DFT results

Calculations on AlH(CH3)2Br(a) → Al(CH3)2Br(a) + H(a) on the Al-terminated (110) face of Al3Ti with harmonic transition-state theory on optB88-vdW//rev-vdW-DF2 (remark: the same calculation in rev-vdW-DF2 missed its lab check on barriers) yield a log10 of the forward rate constant in s⁻¹ (200 °C) of 12.0, a log10 of the forward rate constant in s⁻¹ (300 °C) of 12.1 and a log10 of the forward rate constant in s⁻¹ (400 °C) of 12.2. Calculations on gaseous SnEtCl2 (name: dichloro(ethyl)tin) with ωB97M-V//ωB97X-D3(BJ) yield a change in the cation's energy on relaxing from the neutral's geometry of -0.93 eV and a change in the anion's energy on relaxing from the neutral's geometry of -0.62 eV. Calculations on 2,2,6,6-tetramethyl-3,5-heptanedione (enol) adsorbed on amorphous SiO2 with 4.1 Si-CH3 per nm² (coverage 0.34 per nm², intact) with r2SCAN+rVV10 (remark: one small patch, and a learned potential made the glass; at best metastable, as a reacted form is lower in r2SCAN+rVV10) yield a deformation energy of the surface of 0.03 eV, a deformation energy of the adsorbate of 0.04 eV, an interaction energy of the deformed adsorbate and surface of -0.78 eV and a nonlocal dispersion term of the adsorption energy of -0.60 eV. With transition-state theory on rev-vdW-DF2//r2SCAN+rVV10, we obtain for the reaction Hacac → C5H7O2* + H* (by C-H scission, with further changes of bonds; Hacac = acetylacetone (enol)) on Pt(111) (clean surface) (1.07 nm² cell, gas at 10 Pa) (remark: this method missed its lab check on sticking probabilities; its electronic state is in doubt; with estimated vibrations) a log10 of the rate constant of the reaction from the adsorbed state in s⁻¹ (250 °C) of 7.2. With r2SCAN ΔSCF on r2SCAN+rVV10 geometries, we obtain for a surface Al atom (bonded to 5 O; 1.5 Å below the adsorbate-free surface's top heavy atom; one of 2 alike) beside reacted SiHCl3 (split into Cl2HSi (on Al and O) and Cl (on Al)) on bare α-Al2O3 (0001) substrate (coverage 0.73 per nm²) (remark: its lab check passed, but had no case like this; its calibration, in a metal, may not carry over; other products may be lower) a core-level Al 2p3/2 binding energy (from the vacuum level of the adsorbate-free surface, calibrated to one measured line) of 78.88 eV. Calculations on gaseous HfO2 (name: hafnium dioxide) with B2GP-PLYP-D3(BJ)//ωB97X-D3(BJ) (remark: this method's mean absolute error is over its lab check's limit) yield an adiabatic ionization energy of 9.16 eV. Calculations on an O atom (bonded to 2 O) of intact adsorbed O3 on pristine TiN(100) (coverage 0.86 per nm²) with r2SCAN ΔSCF on r2SCAN+rVV10 geometries (remark: its lab check passed, but had no case like this; at best metastable, as a reacted form is lower) yield a core-level O 1s binding energy (from the Fermi level, calibrated to one measured line) of 532.89 eV. With DFT-r2SCAN, we obtain for an O atom (bonded to 2 Ga and 1 Zn; 3.22 Å from the defect) at interstitial H (charge -1; as a hydroxyl; nearest metals Ga at 2.3 Å, Ga at 2.4 Å, Ga at 2.4 Å, Ga at 2.9 Å and Ga at 3.0 Å) in amorphous gallium zinc oxide with an atomic Ga:Zn ratio of 5:1 (remark: such values missed their lab check; a learned potential made the glass; metals trap two of the electrons, and in HSE06 such forms are almost never as stable as charge +1) a quadrupole coupling C_Q of ¹⁷O of 5.29 MHz and a field-gradient asymmetry η of 0.43. With scalar-relativistic r2SCAN, we obtain for an isolated Ne⁰–In⁰ atom pair (lowest electronic state found, classical scattering by the repulsive part of the potential, Ne striking In at rest, by laboratory energy) (remark: not checked against measurements) a nuclear stopping cross section (at 118 eV) of 103 eV Å², a nuclear stopping cross section (at 353 eV) of 182 eV Å², a nuclear stopping cross section (at 1176 eV) of 297 eV Å² and a nuclear stopping cross section (at 3527 eV) of 418 eV Å². Calculations on polar orthorhombic (Pca21) Hf0.5Zr0.5O2 with Mg on 3.12% of the cation sites and compensating vacancies on 1.56% of the O sites (stress-free, one quasi-random Zr16Hf15MgO63 cell, uniform polarization reversal with the polar and spacer layers swapping roles) with r2SCAN+rVV10 (remark: not checked against measurements; another path to the same state is lower) yield a switching barrier of 103.4 meV per formula unit. Calculations on an O atom (bonded to 4 In; 3.26 Å from the defect) (the lower in coupling of 2 such) at interstitial H (charge -1; as H on metal; nearest metals In at 1.8 Å, In at 1.9 Å, Ga at 2.8 Å, Ga at 3.0 Å and Ga at 3.7 Å) in amorphous In-Ga oxide (In:Ga = 3:1) with HSE06 on r2SCAN geometries (remark: such values missed their lab check; a learned potential made the glass; usually not the lowest form at this charge) yield a quadrupole coupling C_Q of ¹⁷O of 1.52 MHz. With RPBE ΔSCF on r2SCAN+rVV10 geometries, we obtain for a C atom (bonded to 2 O and C, and to Si of the surface) of intact adsorbed CF3COOH on bare (001) surface of C54-TiSi2 (coverage 0.64 per nm²) (remark: not checked against measurements; the thin slab distorts; the surface is metastable, as it has a lower form) a core-level C 1s binding-energy shift (relative to C bonded to 2 O and C in gaseous CF3COOH, after adding the adsorbate-free surface's work function) of -4.78 eV. With r2SCAN+rVV10, we obtain for CH4 adsorbed on the hydroxylated (10-10) surface of wurtzite ZnO carrying 3.0 terminal OH, 3.0 bridging OH and 3.0 H2O per nm² (coverage 0.75 per nm², intact) a net Bader charge on the adsorbate of 0.00 e and a vacuum level shift on adsorption of -0.03 eV. With HSE06 on r2SCAN geometries, we obtain for arsenic-doped 4H-SiC (P6_3mc) containing 1.0×10²¹ cm⁻³ of substitutional As_Si (2.08% of that sublattice) (periodic array of neutral dopants, site beside 4 C (quasi-cubic), at the undoped r2SCAN lattice, site symmetry 3m, no spin-orbit coupling) (remark: not checked against measurements; another form is close in energy, and other methods may prefer it) a number of free electrons per dopant of 1. Calculations on a C atom (in C2H6Al; bonded to 3 H and Al) of reacted AlMe3 (split into C2H6Al (on Hf and O) and CH3 (on Hf)) on bare monoclinic HfO2(001) (coverage 0.95 per nm²) with r2SCAN+rVV10 (remark: the surface is metastable, as it has a lower form; other products may be lower) yield a bond length C-H of 1.09 Å, a bond length C-Al of 1.94 Å and a height above the adsorbate-free surface's top heavy atom of 3.0 Å. With ωB97M-V/C-PCM//B3LYP-D4, we obtain for aqueous-phase Ge–O bond scission by HF + H3O⁺ in the GeO2 model cluster GeCl2(OH)-OGeH3 (3 further explicit waters, etchant at 1 mol/L, its parts already together, associative path) (remark: this method missed its lab check; no saddle was found, so a constrained structure stands in for it) a Gibbs energy of the third transition state relative to the separated reactants (Ge-O breaks, 25 °C) of 23.8 kJ/mol.